{"compound": "unsupported (101) nanosheet comprising 8 cationic layers of orthorhombic Pca21-HfO2", "system": "polar axis c, with 1 × (O²⁻ added on the positive face and O²⁻ taken off on the negative face) per 36 Å² cell", "method": "HSE06 on r2SCAN+rVV10 geometries", "remark": "this method missed its lab check; the k-mesh can miss a band edge", "depth of the bulk valence band maximum below the vacuum level of the positive polar face [eV]": 7.47, "ionization energy (IE) from the bulk VBM at the face with negative polarization charge [eV]": 6.05}